Task: estimate the PBE0-D4//rev-vdW-DF2 result for solid Ca(C2H12B2N)2(dme) (C2H12B2N has SMILES [BH3-][N+]([BH3-])(C)C) (molecular crystal, space group P-1, 4 formula units per primitive cell) (remark: the same calculation in rev-vdW-DF2 missed its lab check on differences between like compounds).
Answer: static sublimation energy (no vibrations) 106.1 kJ/mol, sublimation enthalpy at 298 K (estimated as the static energy minus 2RT) 101.2 kJ/mol and D4 dispersion part of the static sublimation energy 95.0 kJ/mol

Q: What does PBEsol on r²SCAN geometries give for Al on Ti's site in TiB2 (P6/mmm) (rich limits set by the pure elements or spontaneous vacancies, ignoring other compounds) (remark: not checked against measurements; may not be converged with the cell's size)?
A: The solution energy (Ti-rich, Al from bulk Al) is 3.45 eV and the solution energy (B-rich, Al from bulk Al) is 0.06 eV.

Q: What does DFT-PBEsol give for Al₀.₆₇Sc₀.₃₃N, layered hexagonal, buckling suppressed by constraint, Ga dopant on 16.7% of cation sites (zero stress, one Al₂₄Sc₁₆Ga₈N₄₈ special quasirandom structure (SQS))?
A: The lattice constant a is 3.440 Å and the lattice constant c is 4.332 Å.

Task: estimate the B3LYP-D4/C-PCM result for the first transition state in the aqueous cleavage of the Si-O bond of Si(CH3)2(OH)-OSi(OH)3 (a cluster model of a low-k organosilicate) by HF (3 further explicit waters, etchant at 1 mol/L, associative path; at this point: Si-F forms).
Answer: Si-O distance (bond to the leaving group) 1.723 Å, magnitude of the imaginary frequency 143 cm-1, Si-F distance (forming bond) 2.233 Å and angle between the forming bond and the bond to the leaving group 170 degrees

Q: What does transition-state theory on HSE06-D3(BJ)//r²SCAN+rVV10 give for the reaction O-H* + HfCp(OMe)3 → O-Hf(C5H5)(OMe)2* + MeOH (HfCp(OMe)3 = (cyclopentadienyl)trimethoxohafnium) on amorphous Ta2O5 with 4.7 OH per nm² (1.27 nm² cell, gas at 10 Pa) (remark: r2SCAN+rVV10 missed its lab check on sticking probabilities; includes a rearrangement of the surface; one patch of a glass that a learned potential made; the slab has a lower form; with estimated vibrations)?
A: The log10 of the net rate per site in s⁻¹, ignoring competing reactions (150 °C) is 4.1, the log10 of the net rate per site in s⁻¹, ignoring competing reactions (250 °C) is 4.1, the log10 of the net rate per site in s⁻¹, ignoring competing reactions (350 °C) is 4.1 and the log10 of the net rate per site in s⁻¹, ignoring competing reactions (450 °C) is 4.0.

Task: estimate the HSE06+rVV10 on r²SCAN+rVV10 geometries result for Ta (single atom) / free-standing 1L h-BN with divacancy (remark: not checked against measurements; leaving the opening costs more).
Answer: barrier to pass through the sheet from where it lands 0.98 eV

Task: estimate the DFT-r2SCAN result for LaIrSi-type PtBaAs (structure optimized with r2SCAN) (remark: without dispersion, so weakly bound layers or chains may lie too far apart).
Answer: mean Fermi velocity 3.11 ×10⁵ m/s

Task: estimate the DFT-HSE06 result for a pair made of F substituting for O and N substituting for O in bixbyite In₂O₃ (most stable configuration of each charge state) (remark: not checked against measurements).
Answer: lowest principal value of the elastic dipole (positive if it expands the crystal) (charge 0) 3.4 eV, middle principal value of the elastic dipole (positive if it expands the crystal) (charge 0) 4.5 eV and highest principal value of the elastic dipole (positive if it expands the crystal) (charge 0) 5.5 eV

Q: What does DFT-PBEsol give for polar orthorhombic (Pca21) HfO2 with Sc on 12.5% of the cation sites and compensating vacancies on 3.12% of the O sites (stress-free, one quasi-random Hf28Sc4O62 cell, lowest unconstrained path found for polarization reversal in 32 formula units) (remark: not checked against measurements)?
A: The switching barrier is 34.0 meV per formula unit.

Task: estimate the rev-vdW-DF2 result for methanol adsorbed on clean Ti(0001) (coverage 0.84 per nm², reacted: split into CH3O (on Ti) and H (on Ti), 1 O-H bond opened) (remark: the same calculation in r2SCAN+rVV10 missed its lab check; the program warned about an electronic state; other products may be lower).
Answer: reactive adsorption energy from the gas (negative if exothermic) -3.90 eV

Task: estimate the LAK on r²SCAN geometries result for a Zn atom (bonded to 5 O at 2.01 to 2.24 Å) in In-Ga-Zn oxide (amorphous, 1:1:2 metal atomic ratio) (quenched sample no. 4, free of defects) (remark: such values missed their lab check; a learned potential made the glass).
Answer: quadrupole coupling C_Q of ⁶⁷Zn -8.6 MHz

Task: estimate the RPBE on rev-vdW-DF2 geometries result for isolated V atom on substrate-free 1H-NbS₂ single layer with a through-thickness S divacancy, one S atom missing from each face at the same lateral site (remark: the same calculation in r2SCAN+rVV10 missed its lab check).
Answer: energy relative to the free atom (at the transition state for passing through) -2.38 eV and energy relative to an adatom on the pristine sheet (at the transition state for passing through) 2.69 eV

Task: estimate the DFT-r2SCAN result for Mg-doped, O-deficient Pca2_1 Hf₀.₅Zr₀.₅O₂ with Mg on 3.12% of cation sites and O vacancies on 1.56% (charge-compensating) plus 3.12% (uncompensated) of the O sites (zero stress, one Zr₁₆Hf₁₅MgO₆₁ special quasirandom structure (SQS)) (remark: not checked against measurements).
Answer: Hill bulk modulus 198 GPa and Hill shear modulus 98 GPa

Task: estimate the ωB97M-V//r²SCAN+rVV10 result for the reaction OH* + EtSH → SEt* + H2O (surface group's replacement) on hydroxylated HfO₂ (monoclinic) (1̄11), 2.3 terminal + 2.3 bridging OH/nm^2 (1.31 nm² supercell) (remark: not checked against measurements; the barrier may be largely the molecule's release from another site).
Answer: activation barrier (from the adsorbed state) 0.46 eV, transition-state energy (relative to the separated reactants) -0.64 eV, reverse barrier (from the adsorbed products) 0.37 eV and overall barrier (largest rise from any state to a later one, desorption included) 1.16 eV

Q: What does one-shot HSE06 on r²SCAN+rVV10 orbitals and geometries give for an unsupported MgO(110) film (NaCl structure, Fm-3m, 10 cation layers) (2×2 slab, +2 O (as peroxide) per surface per 50 Å² cell) (remark: not checked against measurements; the k-mesh can miss a band edge)?
A: The electron affinity (from the bulk band edge, mean of both faces) is 0.20 eV.

Q: What does HSEsol give for a vacancy of Ge next to interstitial H in rutile GeO2 (P42/mnm) (in its lowest form at each charge) (remark: not checked against measurements)?
A: The relaxation volume (charge -3, Fermi level at the valence band top) is 6.9 Å³, the relaxation volume (charge -3, Fermi level at the conduction band bottom) is -18.0 Å³, the slope of the formation energy with tensile biaxial strain in the (001) plane (charge -3, Fermi level at the valence band top) is -236 meV/% and the slope of the formation energy with tensile strain under uniaxial stress along [100] (charge -3, Fermi level at the valence band top) is -62 meV/%.

Task: estimate the r²SCAN-D4//ωB97X-D3(BJ) result for the gas-phase dissociative ionization e⁻ + SnCl2(OMe2) → SnCl(OMe2)⁺ + Cl + 2 e⁻ (remark: not checked against measurements).
Answer: thermochemical threshold energy at 0 K 10.25 eV

Q: What does DFT-r2SCAN give for Bi on Si's site in α-quartz SiO2 (P3221) (net spin 1 μB at charge 0 and 0 μB at charge -1)?
A: The mass-weighted displacement ΔQ between the charge states (0/-1) is 14.40 amu^½ Å and the largest displacement of an atom between the charge states (0/-1) is 1.59 Å.

Task: estimate the HSE06 on r²SCAN+rVV10 geometries result for wurtzite AlN with 16.7% La on the cation sublattice (stress-free, single Al₄₀La₈N₄₈ special quasirandom structure, lowest-barrier path found without constraints for polarization reversal in 48 formula units).
Answer: calculated band gap (at the transition state) 3.38 eV

Task: estimate the rev-vdW-DF2 result for substitutional tantalum on the molybdenum sublattice of an unsupported 2H-MoS₂ monolayer at 4% tensile biaxial strain (remark: not checked against measurements).
Answer: formation energy when neutral (from bcc Ta and bcc Mo) -0.81 eV

Task: estimate the HISS result for O interstitial near the amorphous HfO₂/amorphous InGaZn₄O₇ interface (z = 1.2 Å into a-HfO₂ (z = 0 at interface 1), nearest bonded atoms 2 O at q = +2, 2 Hf and 1 Zn at q = -2) (remark: one site in one model; a metastable level in HSE06; the glass itself may hold the carrier; the defect moves or rebonds away from this site; the same calculation in HSE06 missed its lab check).
Answer: transition level above valence band of amorphous InGaZn4O7 (+1/0) 0.80 eV and transition level above valence band of amorphous InGaZn4O7 (0/-1) 2.88 eV

Task: estimate the scalar-relativistic MP2 result for the He + B system (two neutral atoms in free space) (lowest electronic state found, relative to the separated-atom limit) (remark: not checked against measurements).
Answer: interaction energy (0.6 Å apart) 23.72 eV, interaction energy (0.7 Å apart) 13.64 eV, interaction energy (0.8 Å apart) 8.332 eV, interaction energy (0.9 Å apart) 5.581 eV, interaction energy (1 Å apart) 3.927 eV and interaction energy (1.1 Å apart) 2.933 eV

Q: What does PBE0-D3(BJ)//ωB97X-D3(BJ) give for the gas-phase electron-impact dissociative ionization e + SOF → SF⁺ + O + 2e (remark: not checked against measurements)?
A: The thermochemical threshold energy at 0 K is 15.48 eV.

Q: What does PBE0-D3(BJ)/SMD//B3LYP-D4 give for the aqueous cleavage of the Si-O bond of Si(OH)2-O in the ring Si(OH)2O(Si(OH)2O)2 (a cluster model of strained SiO2) by OH⁻ (3 extra explicit H2O, [etchant] = 1 M, associative pathway) (remark: this method missed its lab check; the change with temperature is unreliable)?
A: The log10 of the Eyring rate per bond in s⁻¹ (80 °C, 1 mol/L of etchant) is 3.9.